compound	space group	system	theory	result
Ca1 Te3 Zr1	Pnma, no. 62	-	PET-MAD-S 1.6 (machine-learned potential)	formation energy per atom -1.3 eV atom⁻¹
α-MoSi2	I4/mmm	(001) surface, 7.8 Å film	PBEsol	surface energy γ 2.6 J/m^2
Al2 Co1 Rh1(110) surface	P4/mmm, no. 123	film 4.2 angstroms in thickness	PBE	surface energy γ 2.1 J/m^2
As1 Ga2 In1 Sb2(11-20) surface	P3m1, no. 156	film 8.6 angstroms in thickness	HSE06	VBM depth below vacuum 5.1 eV